tetragonal ordered Cd0.5Zn0.5Te in P-4m2, -1.5% strain applied along the [100] axis
functional: PBEsol
c-axis length: 6.377 Å
volumetric mass density: 5.840 g/cc
average nearest-neighbor distance ⟨dNN⟩: 2.678 Å
shortest Cd nearest-neighbour distance: 2.790 Å
distance from Cd to its farthest first-shell neighbor: 2.793 Å
average lateral strain: 0.464 %

monoclinic PtNbS4 in C2/m, at 0.5 GPa
functional: PBE+D3(BJ)
distance from Nb to its farthest first-shell neighbor: 2.472 Å
(V − V0)/V0: -1.224 %

orthorhombic Ag2AuCl3 in Cmcm
functional: SevenNet-0 (machine-learned potential)
remark: doubtful: it relaxed to a cell whose proportions differ from the given one's by over 8%
ΔEf: -0.4 eV atom⁻¹

Ga2ZnSe4, freestanding sheet
functional: HSE06
calculated direct gap Eg,dir: 1.715 eV

monoclinic HgZnK4Cl8 in Pm
functional: SevenNet-l3i5 (machine-learned potential)
ΔEf: -1.6 eV atom⁻¹

TiWO5 in Pmn21
functional: r2SCAN
calculated direct gap Eg,dir: 1.833 eV

hexagonal AlB2P3 in P-6m2
functional: PBE+D3(BJ)
volumetric mass density: 2.550 g/cc
average nearest-neighbor distance ⟨dNN⟩: 2.005 Å
unit-cell parameter a: 3.224 Å
c-axis length: 20.48 Å
mean bond length between the P site and its 3 nearest neighbours: 2.034 Å

monoclinic NiPt2ZrSi4 in Pm
functional: PBEsol
N(E) within ~0.2 eV of EF: 0.534 states/eV per atom